Q: What does hybrid DFT (HSE06) give for trigonal CdS2Sn in P-3m1 (in the SnHgS2 lattice)?
A: The calculated bandgap energy is 0.00 eV.

Task: estimate the r2SCAN+SOC result for Fr2LuAgI3Br3 in Fmm2 (remark: doubtful: the cell and its end members may not have kept one structure).
Answer: enthalpy of mixing ΔH_mix from the Fm-3m end members Fr2LuAgBr6 and Fr2LuAgI6 7.564 meV atom⁻¹